formula & case & theory & remark & result \\
\hline
Me-amd adsorbed on Ru(0001) & Me-amd: N,N'-dimethylacetamidinate & optB88-vdW//rev-vdW-DF2 & the same calculation in rev-vdW-DF2 missed its lab check & formation energy w.r.t. CH₄(g) + NH₃(g) + H₂(g) 2.47 eV \\
adsorbed IrHF₅ on Ir(111) & - & optB88-vdW//rev-vdW-DF2 & the same calculation in rev-vdW-DF2 missed its lab check; some starts fell apart, so it may be short-lived & formation energy referenced to solid Ir and gas-phase HF and H₂ 2.35 eV \\